Simulation summary

crystal	space group	system	functional	remark	result
hydroxylated monoclinic HfO2(-111), with 2.3 terminal OH and 2.3 bridging OH per nm²	-	surface O atom (bonded to 3 Hf, and to Si of the adsorbate; 1.2 Å below the adsorbate-free surface's top heavy atom) beside intact adsorbed Si(OEt)4, coverage 0.76 per nm²	HSE06 ΔSCF on r²SCAN+rVV10 geometries	its lab check passed, but had no case like this	core-level O 1s binding energy (from the vacuum level of the adsorbate-free surface, calibrated to one measured line) 535.46 eV; core-level O 1s binding-energy shift (relative to the substrate's own line) 0.27 eV
the reaction PF3* → PF2* + F* on Rh(111)	-	-	optB88-vdW//rev-vdW-DF2	the same calculation in rev-vdW-DF2 missed its lab check	activation barrier from the adsorbed reactant 1.03 eV; energy of the transition state relative to the gas-phase reactant -0.78 eV
melt-quenched amorphous InGaZnO<sub>4</sub> (quench rate 270 K/ps)	-	O atom (neighbours Ga at 1.86 Å (which has 4 O), In at 2.08 Å (5 O), Zn at 2.24 Å (6 O), In at 2.30 Å (4 O); 3.53 Å from the defect) at an O vacancy holding one H (charge -1; as H on metal; the missing O was bonded to 2 In, 1 Ga and 1 Zn; nearest metals In at 1.9 Å, Ga at 1.9 Å, Zn at 2.0 Å, In at 2.7 Å and Ga at 3.6 Å)	HSE06 ΔSCF on r²SCAN geometries	not checked against measurements; a learned potential made the glass; it may ionize in a larger cell; metals trap two of the electrons, and in HSE06 such forms are almost never as stable as charge +1; without the cell's charged background, about 0.2 eV higher per unit of positive charge	core-level O 1s binding-energy shift (relative to its element's mean in the defect-free film) 0.03 eV
N(ads) on Al<sub>3</sub>Sc(111), Al/Sc-terminated	-	-	rev-vdW-DF2	-	net Bader charge on the adsorbate -2.10 e; work function change on adsorption (one adsorbate per 1.16 nm²) 0.09 eV; highest harmonic wavenumber of the adsorbate 610 cm-1
atomic H adsorbed on Mo(110) precovered with 2.3 PhEt per nm²	-	1.75 nm² cell, PhEt: ethylbenzene	RPBE//rev-vdW-DF2	the same calculation in rev-vdW-DF2 missed its lab check on clean surfaces; the clean surface's cell may differ in width	change in adsorption energy from the clean surface (positive if weaker) 0.08 eV
amorphous In-Ga-Zn-O (In:Ga:Zn = 1:1:2)	-	H atom (neighbours Zn at 1.81 Å (which has 3 O), In at 1.82 Å (4 O); nearest O at 2.46 and 2.70 Å) at an O vacancy holding one H (charge +1; as H on metal; the missing O was bonded to 3 In and 1 Zn; nearest metals Zn at 1.9 Å, In at 2.2 Å, In at 2.3 Å, In at 2.7 Å and Zn at 3.6 Å)	r2SCAN	such values missed their lab check, which had only other elements; a learned potential made the glass; includes a lasting rearrangement of the glass; the sign means little, as η is near 1	quadrupole coupling C_Q of ²H 0.037 MHz; field-gradient asymmetry η 0.92
cleavage of CCN* into CN* and adsorbed carbon on θ-CuAl<sub>2</sub>(001) terminated by Al	-	-	harmonic transition-state theory on RPBE//rev-vdW-DF2	the surface itself rearranges; a lower minimum than the products' lies just after the saddle	log10 of the backward rate constant in s⁻¹ (300 °C, per site at unit coverages) 1.7
gas-phase DEA reaction SnClBr + e⁻ → SnBr⁻ + Cl	-	-	r²SCAN-D4//ωB97X-D3(BJ)	not checked against measurements	thermochemical threshold energy at 0 K 2.43 eV
*SiH<sub>3</sub>I → *SiH<sub>3</sub> + *I on NiSi<sub>2</sub>(111) (Si-terminated)	-	-	harmonic transition-state theory on rev-vdW-DF2	this method missed its lab check on barriers	log10 of the forward rate constant in s⁻¹ (200 °C) 8.7; log10 of the forward rate constant in s⁻¹ (300 °C) 9.3; log10 of the forward rate constant in s⁻¹ (400 °C) 9.6; log10 of the backward rate constant in s⁻¹ (300 °C, per site at unit coverages) 0.5; log10 of the reaction probability per collision from the gas (300 °C) -3.3
ZnO	P6<sub>3</sub>mc	prism-plane stacking fault with (11-20) fault plane, one half-crystal displaced by 1/2[1-101] relative to the other	LDA on r²SCAN geometries	not checked against measurements	fault energy 548 mJ/m²
3C-SiC	F-43m	Gd on Si's site, charge -1, no free-carrier scattering, 1e20 defects/cm³	HSE06 (partly with r²SCAN force constants) + T-matrix and Boltzmann transport	the same calculation in r2SCAN missed its lab check on dopants that give free carriers; the defect's scattering is probably a little low; from a small supercell, whose images affect the defect strongly	reduction of the lattice thermal conductivity at 300 K 68 %; added thermal resistivity at 300 K 4.0 m K/kW
the gas-phase reaction AlHMe2 + H2O → AlMe2(OH) + H2	-	-	ωB97M-V//PBE0-D3(BJ)	not checked against measurements; the reactants first form a complex; the barrier from the reactants' complex may be much higher	activation enthalpy at 298 K (one step, from separated reactants) -24.8 kJ/mol; Gibbs energy of activation at 298 K and 1 bar (one step, from separated reactants) 20 kJ/mol; Gibbs energy of activation at 500 K and 1 bar (one step, from separated reactants) 50 kJ/mol; Gibbs energy of activation at 700 K and 1 bar (one step, from separated reactants) 79 kJ/mol
one extra H2O molecule (intact or dissociated into two OH groups) in amorphous In-Ga-Zn-O (In:Ga:Zn = 5:1:3)	-	mean over sites beside voids, Fermi level at the conduction band minimum, against water vapour	HISS	a learned potential made the glass; not checked against measurements, and a related check on crystals missed; without dispersion	formation energy (charge 0, as two hydroxyls) -1.24 eV; formation energy (charge 0, as a whole molecule) -0.23 eV
Ruddlesden-Popper-type Sr<sub>5</sub>Ti<sub>4</sub>O<sub>13</sub>	-	zero applied stress	HSE06 on r²SCAN+rVV10 geometries	not checked against measurements	energy relative to 4 perovskite SrTiO3 + 1 rock-salt SrO -255.7 meV per formula unit
MoCl<sub>5</sub> adsorbed on TiN(111) whose next N layer is made up entirely of O, with one H per three O, attached to O	-	undissociated, 1.08 molecules/nm²	rev-vdW-DF2	not checked against measurements; an idealized termination; a bond of the surface opens	adsorption energy (negative if bound) -1.54 eV
gaseous ZrBr	-	name: zirconium monobromide	B2GP-PLYP-D3(BJ)//ωB97X-D3(BJ)	not checked against measurements; a ground state's spin is unsure	adiabatic ionization energy 6.42 eV
Br + Br system (two neutral atoms in free space)	-	lowest-lying state found, classical elastic scattering, repulsive part of the interaction, vs. relative kinetic energy	scalar-relativistic MP2	not checked against measurements	momentum-transfer cross section (at 100 eV) 4.47 Å²; momentum-transfer cross section (at 300 eV) 2.73 Å²; momentum-transfer cross section (at 1000 eV) 1.45 Å²
diamond cubic Si	-	C on a lattice site complexed with Cl in an interstitial position (C<sub>Si</sub>–Cl<sub>i</sub>), charge +1, C1 symmetry, local vibrational mode: the 3rd highest of 3	HSE06 at r²SCAN's lattice	-	harmonic wavenumber (64-site cell, one k-point) 594 cm-1
2-atom Ir cluster on bare Si0.5Ge0.5(100), with buckled dimers (p(2×2))	-	most stable structure found, including reactions with the surface	rev-vdW-DF2	the same calculation in r2SCAN+rVV10 missed its lab check; an atom lies within the surface; may include a change of the surface itself; it reacts with the surface, and a lower structure may well be missing	binding energy per atom against isolated adatoms (positive if bound) 0.59 eV
Si–O bond cleavage in Si(OSiH<sub>3</sub>)(OH)<sub>2</sub>-OSiH<sub>3</sub> (a cluster model of SiO<sub>2</sub>) by aqueous NH<sub>2</sub>OH attacking through its O atom	-	microsolvated by 3 extra waters, 1 mol/L etchant, associative route	PBE0-D3(BJ)/SMD//B3LYP-D4	this method missed its lab check	Gibbs energy barrier at 25 °C (largest rise from the reactants or any minimum reached first) 88.1 kJ/mol; log10 of the Eyring rate per bond in s⁻¹ (25 °C, 1 mol/L of etchant) -2.6
LuB<sub>2</sub>C	Pbam	r²SCAN meta-GGA geometry, axes labelled b, a, c from longest to shortest	r²SCAN with spin–orbit coupling + Boltzmann transport with a constant mean free path	not checked against measurements	transverse orbital magnetoresistance Δρ/ρ (averaged over three axes, with field times mean free path at 100 T nm) 3.2 %; transverse orbital magnetoresistance Δρ/ρ (averaged over three axes, with field times mean free path at 1000 T nm) 64 %; longitudinal orbital magnetoresistance Δρ/ρ (averaged over three axes, with field times mean free path at 100 T nm) 0.62 %; longitudinal orbital magnetoresistance Δρ/ρ (averaged over three axes, with field times mean free path at 1000 T nm) 14 %
the gas-phase ion-pair formation e⁻ + RuH(PF3)4 → RuH(PF3)3⁺ + PF3⁻ + e⁻	-	-	PBE0-D3(BJ)//ωB97X-D3(BJ)	not checked against measurements	thermochemical threshold energy at 0 K 9.34 eV
a-Al<sub>2</sub>O<sub>3</sub> (7.2 OH/nm²)	-	reaction O-[C3H9Si]* + MoO2Cl2 → O-MoOCl2(O[C3H9Si])* at a full inhibitor layer of hexamethyldisilazane (bound by SiMe3(NHSiMe3) + H* → SiC3H9* + SiC3H11N; 2.7 per nm²), in-plane cell area 1.11 nm²	r²SCAN+rVV10	not checked against measurements; one patch of a glass that a learned potential made; the slab has a lower form	transition-state energy (relative to the separated reactants) 0.83 eV; activation barrier (from the adsorbed state) 1.44 eV; reaction energy (from the separated reactants to the adsorbed products) -0.52 eV
amorphous SiO<sub>2</sub> with a surface OH density of 4.1 nm⁻²	-	band of the O-H stretch of hydrogen-bonded OH bonded to Si (the 3rd highest in wavenumber of 3 such; one mode per cell) at the reacting site after the step O-H* + SiMe3(NMe2) → O-SiMe2(NMe2)* + CH4, 1.5 nm² per periodic cell	rev-vdW-DF2	not checked against measurements; one small patch, and a learned potential made the glass; the product may have lower forms	infrared intensity (per cell, field normal to the surface) 310 km/mol